DFT results

CaAl2Si2 (space group No. 194) was studied in PET-OMAD-S (machine-learned potential), where its ΔH_f equals -0.28 eV atom⁻¹.
Within LDA, Pt5Au (space group No. 123) is found to have a softest optical mode frequency at q = 0 (negative if unstable) of 52.50 cm-1.
Within r²SCAN, ordered Mg0.25Cd0.75S0.5Se0.5 (space group No. 160) (pressure: 6 GPa) (remark: without LO-TO splitting) is found to have a top zone-centre optical mode of 355 cm-1.
ordered PtSe0.5S0.5 (space group No. 69) ([100] axis strained uniaxially by -2.25%) was studied in rev-vdW-DF2 (remark: without LO-TO splitting), where its top zone-centre optical mode equals 386 cm-1.